Task: estimate the r2SCAN result for O-site N with added H close to the a-HfO₂/a-InGaZn₄O₇ interface (z = 6.7 Å into amorphous InGaZn₄O₇, with z = 0 at interface 1) (remark: one site in one model; shallow levels aren't counted; the passivant doesn't stay bonded at the defect; includes a wider rearrangement of the stack; a more oxidized form may be more stable; its depth differs with its charge).
Answer: stable charge with the Fermi level at the VBM of amorphous InGaZn4O7 6 e

Q: What does TASK give for interstitial Ga near the a-Al₂O₃/a-InGaZn₄O₇ interface (0.2 Å from interface 1 on the a-Al₂O₃ side, q = +3: 4 O neighbours, q = +1: 3 O + 2 Zn neighbours) (remark: one site in one model; shallow levels aren't counted; includes a wider rearrangement of the stack; the defect moves or rebonds away from this site; its depth differs with its charge)?
A: The stable charge with the Fermi level at the VBM of amorphous InGaZn4O7 is 3 e and the stable charge with the Fermi level at the CBM of amorphous InGaZn4O7 is 1 e.